Computed values

According to rVV10, trigonal PtSe4Sn (P-3m1) (-1.5% biaxial strain in (0001), no Poisson relaxation) has a mean NN distance of 2.660 Å, a d_min(Pt–first shell) of 2.568 Å and a longest Pt–neighbour distance in the first coordination sphere of 2.568 Å.